Relaxed structures from a DFT study of SiH2Cl2 adsorbed on GaAs(100)-(2×2), ending in As dimers with one H each

They can include metastable forms and reference structures, such as a clean host or a free molecule. Learned potentials proposed many of the starting structures, and made any amorphous part.

A slab (As40Cl2Ga32H10Si), relaxed in r2SCAN+rVV10 with the first 36 atoms held:
85
Lattice="11.2952 0 0 0 11.2952 0 0 0 35" pbc="T T F"
H 3.93 3.989 5
H 10.189 4.482 5
H 9.578 9.637 5
H 4.541 10.13 5
As 6.582 0.918 6.049
As 1.889 1.906 6.049
As 0.935 6.565 6.049
As 7.537 7.554 6.049
As 3.645 3.647 6.444
As 10.473 4.824 6.444
As 9.293 9.295 6.444
As 4.826 10.472 6.444
Ga 2.819 0.202 7.573
Ga 5.653 2.621 7.573
Ga 0.199 2.83 7.589
Ga 2.625 5.642 7.589
Ga 8.466 5.85 7.573
Ga 0.005 8.269 7.573
Ga 5.846 8.477 7.589
Ga 8.273 11.289 7.589
As 9.883 1.412 8.899
As 7.059 4.236 8.864
As 4.236 7.059 8.899
As 1.412 9.883 8.864
As 4.236 1.412 9.125
As 9.883 7.059 9.125
As 1.412 4.236 9.158
As 7.059 9.883 9.158
Ga 0 0 10.434
Ga 5.648 0 10.434
Ga 2.824 2.824 10.434
Ga 8.471 2.824 10.434
Ga 0 5.648 10.434
Ga 5.648 5.648 10.434
Ga 2.824 8.471 10.434
Ga 8.471 8.471 10.434
As 4.287 4.194 11.839
As 9.832 4.28 11.839
As 9.937 9.838 11.84
As 4.183 9.925 11.839
As 1.453 1.36 11.852
As 7.02 1.46 11.853
As 7.103 7.01 11.852
As 1.37 7.111 11.855
Ga 8.496 0.001 13.114
Ga 11.272 2.819 13.111
Ga 2.846 5.651 13.114
Ga 5.627 8.469 13.111
Ga 5.65 2.849 13.397
Ga 8.476 5.629 13.4
Ga 0.003 8.496 13.408
Ga 2.814 11.263 13.4
As 1.409 4.235 14.438
As 7.063 9.879 14.441
As 9.887 1.409 14.479
As 4.237 7.062 14.476
As 4.231 1.406 14.855
As 7.065 4.241 14.894
As 9.886 7.063 14.882
As 1.409 9.881 14.92
Ga 11.257 0.24 16.115
Ga 8.501 2.59 16.087
Ga 2.583 2.846 16.055
Ga 0.24 5.607 16.075
Ga 5.628 5.891 16.087
Ga 2.861 8.229 16.106
Ga 8.233 8.513 16.085
Ga 5.879 11.262 16.056
As 10.479 3.644 17.222
As 3.67 4.795 17.193
As 4.835 9.296 17.221
As 9.258 10.502 17.231
As 7.517 0.936 17.611
As 0.931 1.918 17.63
As 1.935 6.519 17.612
As 6.57 7.559 17.631
H 3.988 4.446 18.629
H 10.159 3.989 18.658
H 4.518 9.646 18.657
H 9.544 10.186 18.677
Cl 1.189 9.67 19.33
Cl 10.107 7.279 19.353
Si 0.269 8.217 20.445
H 1.268 7.231 20.88
H 10.894 8.896 21.567

A slab (As40Cl2Ga32H10Si), relaxed in r2SCAN+rVV10 with the first 36 atoms held:
85
Lattice="11.2952 0 0 0 11.2952 0 0 0 35" pbc="T T F"
H 3.93 3.989 5
H 10.189 4.482 5
H 9.578 9.637 5
H 4.541 10.13 5
As 6.582 0.918 6.049
As 1.889 1.906 6.049
As 0.935 6.565 6.049
As 7.537 7.554 6.049
As 3.645 3.647 6.444
As 10.473 4.824 6.444
As 9.293 9.295 6.444
As 4.826 10.472 6.444
Ga 2.819 0.202 7.573
Ga 5.653 2.621 7.573
Ga 0.199 2.83 7.589
Ga 2.625 5.642 7.589
Ga 8.466 5.85 7.573
Ga 0.005 8.269 7.573
Ga 5.846 8.477 7.589
Ga 8.273 11.289 7.589
As 9.883 1.412 8.899
As 7.059 4.236 8.864
As 4.236 7.059 8.899
As 1.412 9.883 8.864
As 4.236 1.412 9.125
As 9.883 7.059 9.125
As 1.412 4.236 9.158
As 7.059 9.883 9.158
Ga 0 0 10.434
Ga 5.648 0 10.434
Ga 2.824 2.824 10.434
Ga 8.471 2.824 10.434
Ga 0 5.648 10.434
Ga 5.648 5.648 10.434
Ga 2.824 8.471 10.434
Ga 8.471 8.471 10.434
As 4.289 4.193 11.839
As 9.83 4.28 11.841
As 9.934 9.839 11.839
As 4.185 9.925 11.839
As 1.452 1.363 11.853
As 7.019 1.463 11.852
As 7.102 7.008 11.855
As 1.369 7.109 11.852
Ga 8.495 0.004 13.111
Ga 11.272 2.822 13.115
Ga 2.845 5.65 13.111
Ga 5.626 8.467 13.114
Ga 5.657 2.856 13.4
Ga 8.469 5.622 13.408
Ga 11.291 8.489 13.4
Ga 2.822 11.27 13.397
As 1.41 4.239 14.441
As 7.063 9.883 14.438
As 9.88 1.414 14.479
As 4.236 7.056 14.476
As 4.241 1.416 14.856
As 7.064 4.237 14.919
As 9.882 7.055 14.881
As 1.407 9.878 14.895
Ga 11.266 0.232 16.087
Ga 8.511 2.584 16.116
Ga 2.594 2.856 16.056
Ga 0.239 5.605 16.085
Ga 5.612 5.888 16.105
Ga 2.845 8.227 16.088
Ga 8.233 8.511 16.075
Ga 5.89 11.271 16.056
As 10.51 3.617 17.231
As 3.638 4.823 17.221
As 4.806 9.321 17.195
As 9.288 10.474 17.222
As 7.542 0.906 17.63
As 0.955 1.887 17.61
As 1.902 6.559 17.631
As 6.54 7.596 17.611
H 4.489 9.668 18.632
H 10.225 3.931 18.677
H 3.955 4.474 18.658
H 9.607 10.128 18.659
Cl 7.297 4.45 19.356
Cl 9.676 6.834 19.368
Si 8.205 5.918 20.46
H 7.204 6.915 20.865
H 8.858 5.26 21.605

A slab (As40Cl2Ga32H10Si), relaxed in r2SCAN+rVV10 with the first 36 atoms held:
85
Lattice="11.2952 0 0 0 11.2952 0 0 0 35" pbc="T T F"
H 3.93 3.989 5
H 10.189 4.482 5
H 9.578 9.637 5
H 4.541 10.13 5
As 6.582 0.918 6.049
As 1.889 1.906 6.049
As 0.935 6.565 6.049
As 7.537 7.554 6.049
As 3.645 3.647 6.444
As 10.473 4.824 6.444
As 9.293 9.295 6.444
As 4.826 10.472 6.444
Ga 2.819 0.202 7.573
Ga 5.653 2.621 7.573
Ga 0.199 2.83 7.589
Ga 2.625 5.642 7.589
Ga 8.466 5.85 7.573
Ga 0.005 8.269 7.573
Ga 5.846 8.477 7.589
Ga 8.273 11.289 7.589
As 9.883 1.412 8.899
As 7.059 4.236 8.864
As 4.236 7.059 8.899
As 1.412 9.883 8.864
As 4.236 1.412 9.125
As 9.883 7.059 9.125
As 1.412 4.236 9.158
As 7.059 9.883 9.158
Ga 0 0 10.434
Ga 5.648 0 10.434
Ga 2.824 2.824 10.434
Ga 8.471 2.824 10.434
Ga 0 5.648 10.434
Ga 5.648 5.648 10.434
Ga 2.824 8.471 10.434
Ga 8.471 8.471 10.434
As 4.29 4.193 11.839
As 9.831 4.279 11.841
As 9.935 9.839 11.839
As 4.184 9.926 11.839
As 1.452 1.363 11.854
As 7.019 1.464 11.851
As 7.101 7.008 11.855
As 1.37 7.109 11.851
Ga 8.496 0.006 13.11
Ga 11.271 2.821 13.116
Ga 2.846 5.65 13.111
Ga 5.624 8.467 13.114
Ga 5.657 2.854 13.401
Ga 8.467 5.62 13.406
Ga -0.001 8.491 13.4
Ga 2.822 11.271 13.399
As 1.413 4.237 14.439
As 7.059 9.888 14.433
As 9.878 1.415 14.481
As 4.234 7.057 14.478
As 4.241 1.416 14.861
As 7.063 4.234 14.919
As 9.883 7.054 14.875
As 1.409 9.879 14.898
Ga 11.268 0.236 16.089
Ga 8.508 2.583 16.119
Ga 2.592 2.858 16.062
Ga 0.241 5.606 16.077
Ga 5.606 5.88 16.104
Ga 2.845 8.226 16.093
Ga 8.233 8.514 16.059
Ga 5.892 11.272 16.061
As 10.506 3.622 17.224
As 3.632 4.826 17.23
As 4.811 9.318 17.202
As 9.289 10.472 17.218
As 7.544 0.904 17.636
As 0.95 1.893 17.615
As 1.892 6.561 17.634
As 6.548 7.591 17.597
H 4.501 9.659 18.642
H 10.225 3.939 18.671
H 3.952 4.48 18.665
H 9.609 10.116 18.653
H 9.225 6.526 18.782
Cl 7.303 4.464 19.407
Si 8.531 6.007 19.978
H 7.748 7.014 20.706
Cl 9.961 5.269 21.243

A slab (As40Cl2Ga32H10Si), relaxed in r2SCAN+rVV10 with the first 36 atoms held:
85
Lattice="11.2952 0 0 0 11.2952 0 0 0 35" pbc="T T F"
H 3.93 3.989 5
H 10.189 4.482 5
H 9.578 9.637 5
H 4.541 10.13 5
As 6.582 0.918 6.049
As 1.889 1.906 6.049
As 0.935 6.565 6.049
As 7.537 7.554 6.049
As 3.645 3.647 6.444
As 10.473 4.824 6.444
As 9.293 9.295 6.444
As 4.826 10.472 6.444
Ga 2.819 0.202 7.573
Ga 5.653 2.621 7.573
Ga 0.199 2.83 7.589
Ga 2.625 5.642 7.589
Ga 8.466 5.85 7.573
Ga 0.005 8.269 7.573
Ga 5.846 8.477 7.589
Ga 8.273 11.289 7.589
As 9.883 1.412 8.899
As 7.059 4.236 8.864
As 4.236 7.059 8.899
As 1.412 9.883 8.864
As 4.236 1.412 9.125
As 9.883 7.059 9.125
As 1.412 4.236 9.158
As 7.059 9.883 9.158
Ga 0 0 10.434
Ga 5.648 0 10.434
Ga 2.824 2.824 10.434
Ga 8.471 2.824 10.434
Ga 0 5.648 10.434
Ga 5.648 5.648 10.434
Ga 2.824 8.471 10.434
Ga 8.471 8.471 10.434
As 4.289 4.193 11.839
As 9.831 4.28 11.841
As 9.935 9.838 11.839
As 4.185 9.926 11.839
As 1.452 1.363 11.854
As 7.019 1.462 11.852
As 7.102 7.009 11.855
As 1.369 7.109 11.851
Ga 8.494 0.003 13.111
Ga 11.273 2.822 13.116
Ga 2.843 5.649 13.11
Ga 5.627 8.469 13.114
Ga 5.655 2.852 13.4
Ga 8.472 5.624 13.406
Ga 11.293 8.49 13.401
Ga 2.821 11.269 13.399
As 1.409 4.24 14.443
As 7.063 9.883 14.441
As 9.882 1.411 14.477
As 4.231 7.06 14.472
As 4.24 1.414 14.859
As 7.065 4.236 14.912
As 9.885 7.056 14.881
As 1.408 9.878 14.9
Ga 11.264 0.233 16.093
Ga 8.51 2.581 16.108
Ga 2.59 2.854 16.057
Ga 0.24 5.608 16.089
Ga 5.609 5.886 16.09
Ga 2.844 8.225 16.093
Ga 8.241 8.514 16.075
Ga 5.891 11.27 16.062
As 10.504 3.621 17.225
As 3.641 4.821 17.217
As 4.81 9.314 17.203
As 9.286 10.479 17.23
As 7.54 0.913 17.633
As 0.948 1.892 17.615
As 1.904 6.555 17.637
As 6.546 7.586 17.599
H 4.499 9.653 18.643
H 10.218 3.929 18.674
H 3.966 4.471 18.652
H 9.601 10.132 18.666
H 7.635 4.936 18.812
Cl 9.699 6.87 19.378
Si 8.171 5.643 19.991
H 7.173 6.429 20.729
Cl 8.941 4.232 21.259
